Relaxed structures from a DFT study of a free-standing 0.47 nm diameter [100] nanowire of Os2Al3 (I4/mmm); 4 atoms per repeat

They can include metastable forms, forms that only their symmetry keeps from distorting, and reference structures, such as a clean host or a free molecule. Many lattices were held, and may come from another functional.

A wire (2 Al and 2 Os atoms), relaxed in PBEsol:
4
Lattice="3.1061 0 0 0 14.1 0 0 -7.05 12.211" pbc="T F F"
Al 0.026 3.468 4.692
Os 1.58 4.842 6.053
Os 1.577 2.208 6.158
Al 0.026 3.582 7.519

A wire (2 Al and 2 Os atoms), relaxed in r2SCAN:
4
Lattice="3.1061 0 0 0 14.1 0 0 -7.05 12.211" pbc="T F F"
Al 0 3.525 4.752
Os 1.553 2.157 6.106
Os 1.553 4.893 6.106
Al 0 3.525 7.458

A wire (2 Al and 2 Os atoms, net moment 1.4 μB), relaxed in r2SCAN:
4
Lattice="3.1061 0 0 0 14.1 0 0 -7.05 12.211" pbc="T F F"
Al 0 3.525 4.606
Os 1.553 2.275 6.105
Os 1.553 4.775 6.106
Al 0 3.525 7.605
